Computed values

HSE06 run on h-BN, tungsten atom occupying a boron lattice site (WB) (remark: spin-orbit coupling matters here, and is left out; less sure for a partly filled d or f shell; a charge may not be stable; the host's gap may be too narrow) finished: transition level above valence band (-1/-2) = 5.46 eV, transition level below conduction band (-1/-2) = 0.06 eV
r2SCAN run on N on O's site in amorphous In-Ga-Zn oxide (In:Ga:Zn = 2:2:1), at an O site originally bonded to Ga at 1.84 Å, Zn at 2.02 Å, In at 2.09 Å (remark: a learned potential made the glass; not checked against measurements, and a related check on crystals missed; one site in one model) finished: transition level above valence band (+1/-1) = 0.88 eV